Calculated properties

compound & space group & system & theory & remark & result & lab value \\
\hline
TiSiO4 & I41md & - & MACE-MPA-0+D3(BJ) (machine-learned potential) & - & modulus of rigidity (Hill average) 143.1 GPa; Hill-averaged Young's modulus 362.1 GPa; largest normal-mode wavenumber at the simulation cell's Brillouin-zone center 880.7 cm⁻¹; polycrystalline Poisson's ratio ν (Hill average) 0.266; polycrystalline longitudinal sound velocity 10.29 km/s; polycrystalline transverse sound velocity 5.814 km/s & - \\
Sb$_2$Te$_3$ & Pnma & neutral antimony self-interstitial, Sb-rich limit, 40-atom supercell & LDA & doubtful: it includes the strain energy of another functional's geometry & ΔE$_f$ 1.59 eV & - \\
sapphire (Al$_2$O$_3$) & - & (0001) surface plane, film 8.7 angstroms in thickness & PBEsol & - & electron affinity χ 1.84 eV & Al2O3 (phase not stated): electron affinity = 1.35 eV \\
SnMnH$_3$ & Cmcm & - & LDA & - & calculated VBM–CBM gap 0.00 eV & - \\
Ta$_2$HfC$_3$ & P$\bar{3}$m1 & - & PBEsol & - & DOS within ~0.4 eV of E$_F$ 0.273 states/eV per atom & - \\
TiO$_2$ & - & thin (100)-oriented layer, around 12 angstroms thick, outermost oxygen swapped out for sulfur & PBEsol & - & IP 6.93 eV & - \\
ordered NiGe$_{0.5}$Si$_{0.5}$ & P2$_1$ & (100) surface plane, film 14.0 angstroms in thickness & revPBE & - & DOS within ~0.2 eV of E$_F$ 0.429 states/eV per atom & - \\
BiSbSeTe2 & P21/m & sheet, 2 layers & PBE+D3(BJ) & - & electron affinity χ 4.47 eV & - \\